Relaxed structures from a DFT study of TiCpCl3 adsorbed on Al-terminated γ-TiAl(110) precovered with 7.3 CH3 per nm²

They can include metastable forms and reference structures, such as a clean host or a free molecule. Learned potentials proposed many of the starting structures, and made any amorphous part.

A slab (Al48C15Cl3H35Ti37, net moment 0.6 μB), relaxed in rev-vdW-DF2 with the first 48 atoms held:
138
Lattice="12.1905 0 0 -4.0635 11.2331 0 0 0 30" pbc="T T F"
Al 0 1.404 6
Al 4.064 1.404 6
Al 8.127 1.404 6
Al 0 4.212 6
Al 4.064 4.212 6
Al 8.127 4.212 6
Al 0 7.021 6
Al 4.064 7.021 6
Al 8.127 7.021 6
Al 0 9.829 6
Al 4.064 9.829 6
Al 8.127 9.829 6
Ti 2.032 0 7.404
Ti 6.095 0 7.404
Ti 10.159 0 7.404
Ti 2.032 2.808 7.404
Ti 6.095 2.808 7.404
Ti 10.159 2.808 7.404
Ti -2.032 5.617 7.404
Ti 2.032 5.617 7.404
Ti 6.095 5.617 7.404
Ti -2.032 8.425 7.404
Ti 2.032 8.425 7.404
Ti 6.095 8.425 7.404
Al 0 1.404 8.808
Al 4.064 1.404 8.808
Al 8.127 1.404 8.808
Al 0 4.212 8.808
Al 4.064 4.212 8.808
Al 8.127 4.212 8.808
Al 0 7.021 8.808
Al 4.064 7.021 8.808
Al 8.127 7.021 8.808
Al 0 9.829 8.808
Al 4.064 9.829 8.808
Al 8.127 9.829 8.808
Ti 2.032 0 10.212
Ti 6.095 0 10.212
Ti 10.159 0 10.212
Ti 2.032 2.808 10.212
Ti 6.095 2.808 10.212
Ti 10.159 2.808 10.212
Ti -2.032 5.617 10.212
Ti 2.032 5.617 10.212
Ti 6.095 5.617 10.212
Ti -2.032 8.425 10.212
Ti 2.032 8.425 10.212
Ti 6.095 8.425 10.212
Al 0.006 1.412 11.617
Al 0.012 4.224 11.59
Al 4.078 6.996 11.599
Al 8.124 7.041 11.591
Al 4.068 9.851 11.585
Al 8.133 9.85 11.594
Al 4.043 1.395 11.676
Al 8.146 1.402 11.671
Al 4.057 4.204 11.659
Al 8.149 4.19 11.652
Al -0.011 7.023 11.673
Al -0.025 9.818 11.682
Ti 1.961 0.01 13.05
Ti 1.987 2.812 13.038
Ti 6.101 2.809 13.001
Ti 10.237 2.785 13.047
Ti 6.138 5.646 12.968
Ti 10.097 5.671 13.012
Ti 2.097 8.355 12.965
Ti 6.079 8.464 12.965
Ti 2.024 11.205 12.975
Ti 10.21 0.047 13.074
Ti 2.058 5.601 13.074
Ti -2.11 8.443 13.06
Al 4.01 9.83 14.247
Al -0.113 4.264 14.254
Al 8.005 9.831 14.324
Al 4.209 7.05 14.4
Al 8.006 7.048 14.388
Al 0.052 7.043 14.539
Al 4.17 1.392 14.558
Al 8.032 4.24 14.583
Al 0.1 1.439 14.73
H 9.454 0.495 14.847
H 9.435 2.338 14.808
C 10.132 1.43 14.851
H -1.509 8.906 14.943
H 2.477 3.28 14.969
C 1.843 4.23 14.964
H 2.549 5.132 14.992
C -2.195 9.829 14.958
H -1.531 10.754 14.953
Al 6.928 1.367 15.103
Al 5.193 4.163 15.052
Al 1.253 9.848 15.1
H 10.372 1.436 15.926
H 1.486 4.231 16.013
H -2.515 9.811 16.02
C 8.635 4.259 16.518
C -0.193 6.595 16.504
C 3.813 1.345 16.559
H -0.669 5.609 16.644
C 0.406 1.667 16.711
H 9.263 5.146 16.679
H 3.147 0.517 16.841
H 9.24 3.376 16.77
H 1.373 2.13 16.939
H 3.333 2.278 16.882
Cl 7.852 7.501 16.88
Cl 4.181 7.628 16.875
C 7.414 1.242 17.027
C 4.928 4.389 17.004
H 0.778 6.583 17.027
H -0.846 7.326 17.007
C 0.941 9.592 17.042
H 4.736 1.241 17.145
H 0.378 0.703 17.245
H 8.481 1.422 17.209
H -0.379 2.303 17.159
H 7.791 4.306 17.223
H 3.899 4.654 17.291
H 5.586 5.211 17.32
H -0.123 9.467 17.29
H 7.186 0.243 17.427
H 1.477 8.693 17.379
H 5.218 3.479 17.548
H 6.855 1.988 17.612
H 1.315 10.453 17.612
Cl 6.156 10.473 17.758
Ti 6.039 8.277 18.198
H 7.26 5.749 19.441
H 4.578 5.892 19.477
C 6.67 6.602 19.768
C 5.26 6.679 19.788
C 7.188 7.865 20.175
C 4.891 7.988 20.204
H 8.24 8.133 20.234
H 3.875 8.368 20.286
C 6.085 8.717 20.459
H 6.145 9.756 20.77

A slab (Al48C15Cl3H35Ti37, net moment 0.6 μB), relaxed in rev-vdW-DF2 with the first 48 atoms held:
138
Lattice="12.1905 0 0 -4.0635 11.2331 0 0 0 30" pbc="T T F"
Al 0 1.404 6
Al 4.064 1.404 6
Al 8.127 1.404 6
Al 0 4.212 6
Al 4.064 4.212 6
Al 8.127 4.212 6
Al 0 7.021 6
Al 4.064 7.021 6
Al 8.127 7.021 6
Al 0 9.829 6
Al 4.064 9.829 6
Al 8.127 9.829 6
Ti 2.032 0 7.404
Ti 6.095 0 7.404
Ti 10.159 0 7.404
Ti 2.032 2.808 7.404
Ti 6.095 2.808 7.404
Ti 10.159 2.808 7.404
Ti -2.032 5.617 7.404
Ti 2.032 5.617 7.404
Ti 6.095 5.617 7.404
Ti -2.032 8.425 7.404
Ti 2.032 8.425 7.404
Ti 6.095 8.425 7.404
Al 0 1.404 8.808
Al 4.064 1.404 8.808
Al 8.127 1.404 8.808
Al 0 4.212 8.808
Al 4.064 4.212 8.808
Al 8.127 4.212 8.808
Al 0 7.021 8.808
Al 4.064 7.021 8.808
Al 8.127 7.021 8.808
Al 0 9.829 8.808
Al 4.064 9.829 8.808
Al 8.127 9.829 8.808
Ti 2.032 0 10.212
Ti 6.095 0 10.212
Ti 10.159 0 10.212
Ti 2.032 2.808 10.212
Ti 6.095 2.808 10.212
Ti 10.159 2.808 10.212
Ti -2.032 5.617 10.212
Ti 2.032 5.617 10.212
Ti 6.095 5.617 10.212
Ti -2.032 8.425 10.212
Ti 2.032 8.425 10.212
Ti 6.095 8.425 10.212
Al 0.006 1.411 11.616
Al 0.012 4.225 11.59
Al 4.078 6.996 11.6
Al 8.123 7.042 11.592
Al 8.133 9.85 11.594
Al 4.067 9.851 11.585
Al 4.043 1.395 11.675
Al 8.146 1.403 11.67
Al 4.057 4.204 11.659
Al 8.149 4.19 11.652
Al -0.011 7.023 11.673
Al -0.026 9.818 11.682
Ti 1.986 2.812 13.037
Ti 6.101 2.809 13.001
Ti 10.237 2.785 13.046
Ti 6.139 5.646 12.969
Ti 10.097 5.672 13.013
Ti 2.096 8.355 12.965
Ti 6.078 8.464 12.966
Ti 2.023 11.206 12.975
Ti 1.96 0.01 13.05
Ti 10.21 0.047 13.073
Ti 2.057 5.602 13.072
Ti -2.11 8.444 13.061
Al 4.009 9.831 14.247
Al -0.113 4.264 14.254
Al 8.004 9.831 14.325
Al 4.209 7.05 14.402
Al 8.005 7.048 14.39
Al 0.051 7.042 14.538
Al 4.169 1.392 14.557
Al 8.035 4.24 14.582
Al 0.098 1.44 14.731
H 9.452 0.496 14.844
C 10.13 1.43 14.849
H 9.434 2.339 14.805
H -1.51 8.907 14.943
H 2.478 3.28 14.968
C 1.843 4.231 14.963
H 2.55 5.132 14.991
C -2.196 9.829 14.96
H -1.532 10.755 14.954
Al 6.926 1.367 15.105
Al 5.197 4.162 15.055
Al 1.25 9.849 15.098
H 10.368 1.436 15.925
H 1.485 4.233 16.011
H -2.514 9.81 16.022
C 8.643 4.254 16.515
C -0.194 6.595 16.504
C 3.81 1.347 16.559
H -0.668 5.608 16.644
C 0.408 1.665 16.712
H 9.272 5.141 16.675
H 3.141 0.521 16.84
H 9.25 3.371 16.764
H 1.366 2.147 16.938
H 3.333 2.281 16.881
Cl 7.84 7.49 16.887
Cl 4.169 7.612 16.869
C 7.407 1.244 17.029
C 4.938 4.386 17.007
H 0.777 6.584 17.026
H -0.847 7.325 17.007
C 0.933 9.593 17.04
H 4.732 1.24 17.146
H 0.403 0.699 17.243
H 8.474 1.423 17.212
H -0.388 2.283 17.168
H 7.802 4.299 17.224
H 3.911 4.657 17.297
H 5.603 5.205 17.32
H -0.133 9.468 17.285
H 7.175 0.247 17.431
H 1.468 8.696 17.381
H 5.224 3.474 17.549
H 6.85 1.993 17.613
H 1.304 10.455 17.611
Cl 6.147 10.473 17.702
Ti 6.023 8.286 18.189
H 4.68 5.841 19.48
H 7.364 5.863 19.519
C 5.303 6.674 19.793
C 6.715 6.684 19.814
C 4.843 7.967 20.168
C 7.144 7.983 20.208
H 3.804 8.285 20.216
H 8.176 8.316 20.291
C 5.984 8.773 20.439
H 5.972 9.821 20.723

A slab (Al48C15Cl3H35Ti37, net moment 0.6 μB), relaxed in rev-vdW-DF2 with the first 48 atoms held:
138
Lattice="12.1905 0 0 -4.0635 11.2331 0 0 0 30" pbc="T T F"
Al 0 1.404 6
Al 4.064 1.404 6
Al 8.127 1.404 6
Al 0 4.212 6
Al 4.064 4.212 6
Al 8.127 4.212 6
Al 0 7.021 6
Al 4.064 7.021 6
Al 8.127 7.021 6
Al 0 9.829 6
Al 4.064 9.829 6
Al 8.127 9.829 6
Ti 2.032 0 7.404
Ti 6.095 0 7.404
Ti 10.159 0 7.404
Ti 2.032 2.808 7.404
Ti 6.095 2.808 7.404
Ti 10.159 2.808 7.404
Ti -2.032 5.617 7.404
Ti 2.032 5.617 7.404
Ti 6.095 5.617 7.404
Ti -2.032 8.425 7.404
Ti 2.032 8.425 7.404
Ti 6.095 8.425 7.404
Al 0 1.404 8.808
Al 4.064 1.404 8.808
Al 8.127 1.404 8.808
Al 0 4.212 8.808
Al 4.064 4.212 8.808
Al 8.127 4.212 8.808
Al 0 7.021 8.808
Al 4.064 7.021 8.808
Al 8.127 7.021 8.808
Al 0 9.829 8.808
Al 4.064 9.829 8.808
Al 8.127 9.829 8.808
Ti 2.032 0 10.212
Ti 6.095 0 10.212
Ti 10.159 0 10.212
Ti 2.032 2.808 10.212
Ti 6.095 2.808 10.212
Ti 10.159 2.808 10.212
Ti -2.032 5.617 10.212
Ti 2.032 5.617 10.212
Ti 6.095 5.617 10.212
Ti -2.032 8.425 10.212
Ti 2.032 8.425 10.212
Ti 6.095 8.425 10.212
Al -0.003 1.427 11.636
Al 4.071 1.388 11.606
Al 8.12 1.406 11.627
Al 0.004 4.188 11.587
Al 4.069 4.218 11.618
Al 8.136 4.224 11.597
Al 4.061 7.031 11.569
Al 8.14 7.066 11.634
Al 4.067 9.83 11.64
Al 8.138 9.86 11.578
Al -0.022 6.968 11.67
Al -0.016 9.809 11.662
Ti 6.066 2.8 12.95
Ti 6.09 5.72 12.921
Ti 2.092 5.565 13.04
Ti 2.015 8.339 12.977
Ti 2.04 11.197 12.993
Ti 2.094 0.039 13.123
Ti 10.101 0.081 13.097
Ti 2.14 2.778 13.058
Ti 10.081 5.6 13.131
Ti -2.025 8.415 13.097
Ti 6.067 8.504 13.057
Ti 10.014 2.814 13.203
Al 8.128 9.902 14.146
Al 0.013 4.159 14.155
Al 4.09 7.014 14.235
Al 7.849 4.245 14.258
Al 4.261 1.424 14.406
Al -0.013 1.47 14.379
Al 8.006 7.051 14.537
Al 0.012 6.959 14.558
Al 7.763 1.393 14.677
Al 3.444 9.722 14.846
Al 0.633 9.824 14.827
Al 5.015 4.273 14.949
H 2.576 3.288 14.999
C 1.897 4.206 14.968
H 2.547 5.15 14.992
H 5.696 8.944 15.03
C 6.314 9.904 15
H 5.65 10.841 15.039
H -1.662 8.861 15.09
C -2.286 9.82 15.074
H -1.621 10.743 15.129
C 9.496 4.25 15.443
H 10.098 3.34 15.645
H 10.122 5.154 15.574
H 1.526 4.206 16.011
H 6.694 9.916 16.04
H -2.7 9.808 16.102
H 8.777 4.296 16.293
C -0.002 6.55 16.547
C 8.087 7.203 16.553
C 7.82 1.609 16.684
Cl -0.093 1.183 16.829
H -0.321 5.522 16.787
C 3.91 9.431 16.784
C 0.465 9.771 16.821
C 4.828 4.635 16.894
H 9.126 7.294 16.913
H 7.517 8.067 16.938
H 4.451 8.48 16.931
Cl 3.431 1.61 17.011
H 7.483 2.615 16.986
H 7.649 6.311 17.033
H 1.011 6.676 16.966
H 8.825 1.451 17.111
H 5.315 5.599 17.116
H -0.68 7.225 17.092
H 7.131 0.89 17.155
H 3.787 4.688 17.246
H 0.933 8.86 17.214
H -0.568 9.809 17.19
H 4.523 10.238 17.212
H 1.001 10.642 17.23
H 2.985 9.369 17.374
H 5.332 3.849 17.48
Ti 1.6 1.668 18.434
H -2.674 9.866 18.593
Cl 1.288 3.863 18.8
C -2.568 10.709 19.274
H -0.351 10.944 19.431
C 2.718 0.036 19.725
H 11.556 0.05 19.689
C 0.426 0.221 19.853
C 2.41 1.13 20.573
C 0.995 1.237 20.661
H 3.13 1.799 21.038
H 0.448 2.002 21.204

A slab (Al48C15Cl3H35Ti37), relaxed in rev-vdW-DF2 with the first 48 atoms held:
138
Lattice="12.1905 0 0 -4.0635 11.2331 0 0 0 30" pbc="T T F"
Al 0 1.404 6
Al 4.064 1.404 6
Al 8.127 1.404 6
Al 0 4.212 6
Al 4.064 4.212 6
Al 8.127 4.212 6
Al 0 7.021 6
Al 4.064 7.021 6
Al 8.127 7.021 6
Al 0 9.829 6
Al 4.064 9.829 6
Al 8.127 9.829 6
Ti 2.032 0 7.404
Ti 6.095 0 7.404
Ti 10.159 0 7.404
Ti 2.032 2.808 7.404
Ti 6.095 2.808 7.404
Ti 10.159 2.808 7.404
Ti -2.032 5.617 7.404
Ti 2.032 5.617 7.404
Ti 6.095 5.617 7.404
Ti -2.032 8.425 7.404
Ti 2.032 8.425 7.404
Ti 6.095 8.425 7.404
Al 0 1.404 8.808
Al 4.064 1.404 8.808
Al 8.127 1.404 8.808
Al 0 4.212 8.808
Al 4.064 4.212 8.808
Al 8.127 4.212 8.808
Al 0 7.021 8.808
Al 4.064 7.021 8.808
Al 8.127 7.021 8.808
Al 0 9.829 8.808
Al 4.064 9.829 8.808
Al 8.127 9.829 8.808
Ti 2.032 0 10.212
Ti 6.095 0 10.212
Ti 10.159 0 10.212
Ti 2.032 2.808 10.212
Ti 6.095 2.808 10.212
Ti 10.159 2.808 10.212
Ti -2.032 5.617 10.212
Ti 2.032 5.617 10.212
Ti 6.095 5.617 10.212
Ti -2.032 8.425 10.212
Ti 2.032 8.425 10.212
Ti 6.095 8.425 10.212
Al 4.071 1.356 11.609
Al 8.136 1.423 11.569
Al 0.014 4.213 11.594
Al 4.064 4.183 11.629
Al 8.136 4.236 11.587
Al 4.058 7.001 11.569
Al 8.129 7.048 11.628
Al 4.071 9.821 11.572
Al 8.123 9.868 11.603
Al -0.004 1.446 11.715
Al -0.014 7.001 11.723
Al -0.004 9.806 11.713
Ti 6.122 2.748 12.92
Ti 6.08 5.652 12.919
Ti 6.041 8.468 12.925
Ti 10.05 0.094 13.014
Ti 2.117 8.361 13.025
Ti 2.158 11.188 12.978
Ti 2.008 0.006 13.111
Ti 2.143 2.759 13.092
Ti 2.129 5.562 13.074
Ti -2.127 8.44 13.089
Ti 10.007 2.874 13.162
Ti 10.036 5.635 13.174
Al 0.002 4.181 14.149
Al 4.272 1.333 14.284
Al 7.831 4.242 14.273
Al 4.177 6.995 14.271
Al 7.878 9.88 14.274
Al -0.284 1.42 14.633
Al 0.044 7.041 14.552
Al 7.761 7.076 14.607
Al 7.955 1.399 14.686
Al 4.091 9.774 14.675
Al 4.922 4.199 14.88
C 1.85 4.16 15.027
H -1.723 8.867 15.026
C -2.367 9.82 15.016
Al 1.052 9.899 15.032
H 2.508 3.224 15.064
H 2.511 5.094 15.053
H -1.668 10.724 15.06
C 9.501 4.37 15.408
H 10.112 5.298 15.499
H 10.118 3.493 15.677
H 1.472 4.166 16.069
H -2.719 9.806 16.067
H 8.785 4.461 16.259
C 0.103 1.382 16.61
C 0.005 6.788 16.558
C 7.956 7.17 16.608
C 4.435 9.561 16.65
C 7.924 1.65 16.682
H 1.185 1.371 16.822
C 4.624 4.197 16.845
H -0.35 5.79 16.862
H 9.005 7.13 16.946
H 4.857 8.562 16.854
H 7.453 2.603 16.977
H 1.019 6.916 16.972
H -0.654 7.521 17.05
H 7.511 8.106 16.987
C 0.62 10.096 16.963
H 5.176 10.306 16.982
H 11.841 0.48 17.061
H 8.943 1.638 17.105
H -0.33 2.258 17.121
H 7.413 6.344 17.099
H 7.351 0.844 17.165
H 4.15 3.273 17.216
H 4.022 5.049 17.197
H -0.459 10.079 17.179
H 5.615 4.273 17.328
H 3.533 9.677 17.271
H 1.018 11.064 17.311
H 1.09 9.299 17.559
Cl 1.441 4.151 18.92
Cl 10.107 4.372 18.887
H 10.419 1.316 19.305
H 0.912 1.202 19.459
C 0.245 1.565 20.236
C 11.025 1.626 20.153
Ti -0.362 3.857 20.217
C 10.54 2.23 21.345
C 0.637 2.134 21.478
H 9.501 2.463 21.562
Cl -0.262 5.575 21.632
H 1.66 2.281 21.817
C -0.536 2.531 22.169
H -0.572 3.029 23.132

A slab (Al48C10H30Ti36), relaxed in rev-vdW-DF2 with the first 48 atoms held:
124
Lattice="12.1905 0 0 -4.0635 11.2331 0 0 0 30" pbc="T T F"
Al 0 1.404 6
Al 4.064 1.404 6
Al 8.127 1.404 6
Al 0 4.212 6
Al 4.064 4.212 6
Al 8.127 4.212 6
Al 0 7.021 6
Al 4.064 7.021 6
Al 8.127 7.021 6
Al 0 9.829 6
Al 4.064 9.829 6
Al 8.127 9.829 6
Ti 2.032 0 7.404
Ti 6.095 0 7.404
Ti 10.159 0 7.404
Ti 2.032 2.808 7.404
Ti 6.095 2.808 7.404
Ti 10.159 2.808 7.404
Ti -2.032 5.617 7.404
Ti 2.032 5.617 7.404
Ti 6.095 5.617 7.404
Ti -2.032 8.425 7.404
Ti 2.032 8.425 7.404
Ti 6.095 8.425 7.404
Al 0 1.404 8.808
Al 4.064 1.404 8.808
Al 8.127 1.404 8.808
Al 0 4.212 8.808
Al 4.064 4.212 8.808
Al 8.127 4.212 8.808
Al 0 7.021 8.808
Al 4.064 7.021 8.808
Al 8.127 7.021 8.808
Al 0 9.829 8.808
Al 4.064 9.829 8.808
Al 8.127 9.829 8.808
Ti 2.032 0 10.212
Ti 6.095 0 10.212
Ti 10.159 0 10.212
Ti 2.032 2.808 10.212
Ti 6.095 2.808 10.212
Ti 10.159 2.808 10.212
Ti -2.032 5.617 10.212
Ti 2.032 5.617 10.212
Ti 6.095 5.617 10.212
Ti -2.032 8.425 10.212
Ti 2.032 8.425 10.212
Ti 6.095 8.425 10.212
Al -0.002 1.403 11.622
Al 0.006 4.208 11.59
Al 8.149 4.191 11.643
Al -0.009 7.02 11.65
Al 4.068 7.006 11.599
Al 8.133 7.049 11.582
Al 4.069 9.84 11.601
Al 8.132 9.841 11.606
Al 4.052 1.406 11.684
Al 8.145 1.397 11.674
Al 4.056 4.207 11.67
Al -0.019 9.836 11.665
Ti 1.968 0.017 13.049
Ti 1.976 2.796 13.05
Ti 6.118 2.829 13.025
Ti 6.148 5.658 12.955
Ti 10.127 5.652 12.981
Ti 2.043 8.363 12.957
Ti -2.048 8.455 13.035
Ti 6.082 8.451 13.015
Ti 2.031 11.214 12.988
Ti 10.207 0.029 13.101
Ti 10.214 2.769 13.06
Ti 2.018 5.585 13.068
Al -0.128 4.239 14.261
Al 4.127 7.029 14.274
Al 8.1 7.042 14.255
Al 4 9.797 14.267
Al 8.042 9.802 14.339
Al 0.039 7.033 14.538
Al 4.216 1.421 14.583
Al 8.024 4.273 14.611
Al 0.096 1.403 14.735
H 9.417 2.335 14.819
H 9.465 0.486 14.884
C 10.126 1.431 14.877
H -1.446 8.945 14.926
H 2.468 3.261 14.973
C 1.823 4.205 14.972
H 2.517 5.114 14.994
C -2.147 9.852 14.958
H -1.498 10.788 14.954
Al 7 1.368 15.096
Al 5.171 4.209 15.06
Al 1.301 9.891 15.129
H 10.363 1.472 15.951
H 1.473 4.2 16.024
H -2.456 9.826 16.022
C -0.254 6.688 16.51
C 3.867 1.414 16.586
C 8.479 4.449 16.576
C 0.343 1.431 16.736
H -0.843 5.768 16.662
H 9.383 3.867 16.823
H 8.705 5.501 16.814
H 3.327 0.513 16.91
H 3.27 2.288 16.886
C 7.618 1.19 16.987
C 4.795 4.643 16.962
H 0.702 6.58 17.047
H -0.818 7.504 16.989
H 1.386 1.371 17.065
C 1.133 9.639 17.085
H 7.881 0.147 17.226
H -0.198 0.584 17.198
H 4.801 1.452 17.164
H 8.488 1.819 17.214
H -0.088 2.352 17.171
H 7.669 4.121 17.245
H 3.727 4.807 17.175
H 5.335 5.568 17.22
H 1.671 8.726 17.386
H 0.094 9.542 17.431
H 5.147 3.844 17.634
H 1.581 10.493 17.614
H 6.819 1.495 17.68
